First-principles data

Compound, Symmetry, Case, Functional, Result
rhombohedral La4Mg3Ga, "R-3m, rhombohedral", -, r2SCAN, lattice parameter along the a axis 5.535 angstrom; cell length c 27.20 angstrom; mass per unit volume 4.820 g/cm^3; mean nearest-neighbor separation 3.310 angstrom; shortest Mg–neighbor distance in the first coordination shell 3.299 angstrom; d_max from Mg to its first coordination shell 4.014 angstrom
orthorhombic Co4CuAgAl2, "Cmmm, orthorhombic", +1.5% biaxial strain in the (001) plane, PBEsol+DMFT, largest lasting magnetic moment of any d shell in the paramagnetic regime 0.963 μ_B; maximum instantaneous local moment of a d shell 1.597 μ_B; quasiparticle mass enhancement 3.080